PBEsol+U gives MnZn2WO6 (space group No. 1) (parallel magnetic moments) a total magnetic moment per atom of 0.50 μ_B/atom.
TPSS predicts that Mn5Au (space group No. 189) has a total magnetic moment per atom of 3.13 μ_B/atom.
r2SCAN+rVV10 gives HfZrPtCo (space group No. 216) a total magnetic moment per atom of 0.30 μ_B/atom.
vdW-DF-cx predicts that U2NiZnSn2 (space group No. 187) (biaxially strained by +1% in the (0001) plane) has a total magnetic moment per atom of 0.84 μ_B/atom.
PBEsol gives Ag4MoTe4 (space group No. 121) a total magnetic moment per atom of 0.22 μ_B/atom.
LDA gives TiMnIrPt (space group No. 47) a total magnetic moment per atom of 0.50 μ_B/atom.
optB86b-vdW predicts that Ta3Nb2CrC6 (space group No. 156) (uniaxially strained by -3% along [1-100]) has a total magnetic moment per atom of 0.13 μ_B/atom.
rVV10 predicts that SiMnSe4 (space group No. 12) (+1% (100) biaxial strain, out-of-plane dimension fixed) has a total magnetic moment per atom of 0.47 μ_B/atom.